Q: What does r²SCAN, of the electrons alone, at long wavelengths give for K2PtTe2 (potassium platinum telluride) in Immm, no. 71?
A: The double refraction is 1.144 and the index of refraction is 2.540.

Q: What does r²SCAN, of the electrons alone, at long wavelengths give for RbNaZrSe3 in C2/c?
A: The double refraction is 0.387 and the index of refraction is 2.207.

Task: estimate the r²SCAN, of the electrons alone, at long wavelengths result for LuTeI in Cmcm, no. 63.
Answer: double refraction 0.503 and index of refraction 2.357

Q: What does r²SCAN, of the electrons alone give for AlNb(CN2)4 in P2/c?
A: The double refraction is 0.595 and the index of refraction is 2.150.

Task: estimate the r²SCAN, of the electrons alone, at long wavelengths result for Sn2SeI2 in R-3m, no. 166.
Answer: double refraction 0.746 and index of refraction 3.229

Q: What does r²SCAN, of the electrons alone, at long wavelengths give for KAuS (potassium gold sulfide) in Pmma, no. 51?
A: The double refraction is 0.803.

Task: estimate the r²SCAN, of the electrons alone, at long wavelengths result for LiBiSe2 (lithium bismuth selenide) in Fdd2, no. 43.
Answer: double refraction 1.640 and index of refraction 4.433

Task: estimate the r²SCAN, of the electrons alone, at long wavelengths result for KBeBO3 in C2/m, no. 12.
Answer: double refraction 0.067 and index of refraction 1.562

Task: estimate the r²SCAN, of the electrons alone, at long wavelengths result for TlScTe2 (thallium scandium telluride) in I4/mcm, no. 140.
Answer: double refraction 0.059 and index of refraction 3.120

Q: What does r²SCAN, of the electrons alone, at long wavelengths give for Mg3B2C4N4 in C2/m, no. 12?
A: The double refraction is 0.876 and the index of refraction is 2.451.

Task: estimate the HSE06, of the electrons alone, at long wavelengths result for SrBiO2Cl in Cmcm, no. 63.
Answer: double refraction 0.155 and index of refraction 1.927

Task: estimate the r²SCAN, of the electrons alone, at long wavelengths result for Zn(OH)Br in Pna21.
Answer: double refraction 0.074 and index of refraction 1.761

Task: estimate the r²SCAN, of the electrons alone result for PbO (lead oxide) in P21/m, no. 11.
Answer: double refraction 0.165 and index of refraction 2.492
Measurements on PbO (litharge, P4/nmm) find a refractive index of 2.665. Measurements on PbO (massicot, Pbcm) find a size of the birefringence of 0.2.

Task: estimate the r²SCAN, of the electrons alone, at long wavelengths result for Cs2B2S3O13 in P21/c, no. 14.
Answer: double refraction 0.009 and index of refraction 1.546

Q: What does r²SCAN, of the electrons alone give for LiAl(CN2)2 in I-42d, no. 122?
A: The double refraction is 0.462 and the index of refraction is 1.688.

Task: estimate the r²SCAN, of the electrons alone, at long wavelengths result for NaRaF3 (sodium radium fluoride) in R-3c, no. 167.
Answer: double refraction 0.008 and index of refraction 1.543